HSE gives V_As^0 (site 5 of 6) in orthorhombic ordered In0.125Al0.875As (Pmm2) (32 atoms per supercell) a computed gap between filled and empty levels of 0.000 eV and a largest spin moment on one atom of 0.054 μB.
r²SCAN gives In_Al^0 in tetragonal ordered In0.25Ga0.5Al0.25Sb (P-4m2) (32 atoms per supercell) a computed widest gap near the Fermi level of 0.415 eV and a computed gap between filled and empty levels of 0.415 eV.
r²SCAN gives ZrGaSe (P4/nmm) a volume of 19.4 Å³/atom.
r²SCAN predicts that a (110)-oriented tetragonal intermetallic Pt3AuZn4 surface (P4/mmm) (8.1 Å thin film) has a density of states within about 0.2 eV of the Fermi level of 0.352 states/eV per atom.
r²SCAN predicts that Bi_Ta in trirutile-type nickel tantalate (1/8 substitution) has a lattice constant a of 4.740 Å, a lattice constant c of 9.162 Å, a mean distance from the doped site to its 6 nearest neighbours of 2.093 Å and a change in volume per atom of 1.367 %.
SOGGA11 predicts that orthorhombic strontium hafnium oxide (Cmcm) has a volume of 22.0 Å³/atom.
r2SCAN+rVV10 gives a (100)-oriented tetragonal GaMoO4F surface (P4/nmm) (13.6 Å thin film) an electron affinity of 4.91 eV.
HSE predicts that In_Sn (site 1 of 2) in monoclinic ordered Sn0.5Si1.5GeC (Pm) (1/4 substitution) (remark: doubtful: it includes the strain energy of another functional's geometry) has a substitution energy of -0.06 eV.
MS1 gives a (100)-oriented film of intermetallic Ir8Rh (≈8-Å-thick layer, film plane {110} in the underlying cubic frame, outermost Ir exchanged for Ni) a magnetic moment of 0.27 μB/atom.
r²SCAN predicts that the (010) surface of Sr3Cd2P4 (C2/m) (6.4 Å film) has a mean distance to the nearest neighbour of 2.623 Å and a distance between the film's outermost nuclei of 5.006 Å.
HSE gives a neutral Ta vacancy in HfTaPd6 (P63/mmc) (48-atom cell) a density of states within about 0.4 eV of the Fermi level of 0.183 states/eV per atom.
r2SCAN+rVV10 predicts that Co_Ni (site 3 of 3) in hexagonal intermetallic WNi7 (P-6m2) (1/21 substitution) has a density of states within about 0.4 eV of the Fermi level of 1.268 states/eV per atom.
r²SCAN predicts that Br substituting for Se in Cd4SSe2Te (I-42m) (1 in 8) has a substitution energy of 0.75 eV.
r2SCAN+SOC gives Bi_Pd in cubic intermetallic Pd3In (Pm-3m) (1/24 substitution) a density of states within about 0.4 eV of the Fermi level of 0.440 states/eV per atom.
GGA-PBEsol predicts that a (110)-oriented tetragonal Ga2GeSe surface (I-42d) (6.1 Å thin film) has a work function of 4.76 eV.
HISS predicts that a (110)-oriented tetragonal intermetallic Ag9Cu surface (P4/m) (18.0 Å thin film) has a computed band gap of 0.00 eV.